Computed values

When AuAl (Cmcm, #63) is calculated with r2SCAN+SOC, the DOS within ~0.4 eV of EF is 0.242 states/eV per atom.
When aluminum replacing platinum (next to 12 Pt) in Pt7Cu (Fm-3m, #225) (site fraction 1/28) is calculated with HSE12, the DOS within ~0.4 eV of EF is 0.658 states/eV per atom.
We ran r2SCAN+rVV10 on a neutral O interstitial in Sc10Ga3Bi3 (P-62m) (32-atom cell) and found that its DOS within ~0.4 eV of EF is 0.644 states/eV per atom.
When a neutral Ba vacancy in Ba2ZnGa4Ge3 (P-4m2) (30-atom cell) is calculated with hybrid DFT (HSE06), the DOS within ~0.4 eV of EF is 0.270 states/eV per atom.
When Mg6LaIn2 (P4/mmm, #123) is calculated with DFT (PBEsol), the DOS within ~0.4 eV of EF is 0.416 states/eV per atom.
We ran DFT (r2SCAN) on Ca6NbO8 (Fm-3m, #225) and found that its DOS within ~0.4 eV of EF is 0.403 states/eV per atom.
When Mg6PtIn2 (P31m, #157) is calculated with DFT (PBEsol), the DOS within ~0.4 eV of EF is 0.362 states/eV per atom.
We ran hybrid DFT (HSE06) on W2Mo4RuIr (Pmmm, #47) and found that its DOS within ~0.4 eV of EF is 0.785 states/eV per atom, its GH is 130.2 GPa, its Young's modulus (Voigt–Reuss–Hill average) is 344.0 GPa, its Hill-averaged Poisson ratio is 0.321, its vL (polycrystal) is 5.875 km/s and its transverse elastic wave velocity in the polycrystal is 3.014 km/s.
When a neutral zirconium antisite on the molybdenum site in Zr3MoC2N2 (P1, #1) (periodic cell with 32 atoms) is calculated with SCAN+rVV10, the DOS within ~0.4 eV of EF is 0.270 states/eV per atom.
We ran DFT (r2SCAN) on Ba2Sr2Pd2Au (R3m, #160) and found that its DOS within ~0.4 eV of EF is 0.601 states/eV per atom and its excess enthalpy over a mechanical mixture of R-3m Sr4Pd2Au and R-3m Ba4Pd2Au is 26.14 meV per atom.
When a neutral vacancy on the nickel sublattice (next to 3 Ge, 5 Ni, 3 Ru and 3 Si) in Ru2Ni5Ge2Si2 (P3m1, #156) (periodic cell with 33 atoms) is calculated with hybrid DFT (HSE06), the DOS within ~0.4 eV of EF is 0.335 states/eV per atom.
We ran DFT (PBEsol) on a neutral vacancy on the oxygen sublattice in Ca4PtBiO (I4mm, #107) (periodic cell with 35 atoms) and found that its DOS within ~0.4 eV of EF is 0.379 states/eV per atom.
We ran r2SCAN+SOC on Ni3Cu3S8 (R-3m, #166) and found that its DOS within ~0.4 eV of EF is 0.627 states/eV per atom.
When platinum replacing iridium in W2Ru5Ir (I4/mmm, #139) (site fraction 1/4) is calculated with DFT (r2SCAN), the DOS within ~0.4 eV of EF is 0.733 states/eV per atom.
When a neutral vacancy on the silver sublattice (16-fold site) in CaAg5 (F-43m, #216) (periodic cell with 24 atoms) is calculated with DFT (r2SCAN) (remark: doubtful: a label or description may not fit the structure that was computed), the DOS within ~0.4 eV of EF is 0.353 states/eV per atom.
We ran DFT (PBEsol) on magnesium replacing silver in Au4Ag (I4/mmm, #139) (site fraction 1/5) and found that its DOS within ~0.4 eV of EF is 0.258 states/eV per atom.